HSE06 gives V2OF5 [P1] a maximum magnitude of the atomic-sphere moment μ(V) of 1.49 μB and a maximum magnitude of the atomic-sphere moment μ(O) of 0.16 μB. r2SCAN predicts that Zn13Ba [Fm-3c] (remark: metallic, and in good metals electrons carry most of the heat) has a Pugh's ductility index (B/G) of 1.40, a compressional wave velocity of 4.71 km s⁻¹, a transverse sound velocity of 2.85 km s⁻¹, a v_m of 3.15 km s⁻¹, a Debye temperature (Θ_D) of 370 K and a κ_ph,min of 0.90 W/m-K. r2SCAN+rVV10 predicts that SnAg2Cl4 [I4_1/amd] has an electron effective mass for density of states calculations of 1.3 m₀, an effective conduction band density of states (300 K) of 3.7e+19 per cm³, an energy distance from the lowest conduction band to the next of 1.25 eV, a valence-band hole effective mass of 2.2 m₀, a density-of-states mass m_d* for holes of 8.6 m₀ and a valence-band effective DOS at 300 K of 6.3e+20 per cm³. r2SCAN+rVV10 predicts that GaPd2Ba2 [R-3m] has a heat of formation of -0.58 eV per atom. HSE06 predicts that C9H16ClCuNO8 [P-1] has a calculated direct band gap of 4.28 eV. r2SCAN gives Sn2Ni2La [I4/mmm] a DOS at the Fermi level of 0.75 per eV per atom. r2SCAN gives RhBaSbO6 [P312] a minimum Rh–O interatomic distance of 1.96 Å, a minimum Sb–O interatomic distance of 1.99 Å and a minimum Ba–O interatomic distance of 2.70 Å. r2SCAN gives Au3AgY [P2_1/m] a volume per atom of 19.4 Å3/atom.